DFT results

We ran HISS on a dangling-bond center Ga2Al≡As• near the interface between Al2O3 and an As-terminated GaAs(001) substrate (1.0 Å into the GaAs from interface 2, the lower As-terminated (001) face of GaAs against Al2O3, total charge +1, reaction: among the atoms of As-H, a step that breaks As-H and forms As-H and As-As) (remark: one path at one site in one model; not checked against measurements) and found that its energy of the initial state relative to the neutral passivated site alone and a hole at the valence edge of GaAs is -0.30 eV.